Simulation summary

When an As substitutional on Al (AsAl) in Al3 N4 Y1 [#8] (ordered-alloy cell, site 2a, N coordination number 4, mean interatomic distance to these N atoms 1.96 Å) is calculated with HSE06, the distance between As and its nearest neighbor N in the -3 charge state is 1.97 Å, the As dopant offset from the lattice site at q = -3 is 0.72 Å, the distance between As and its nearest neighbor N in the -4 charge state is 2.07 Å and the As dopant offset from the lattice site at q = -4 is 0.88 Å.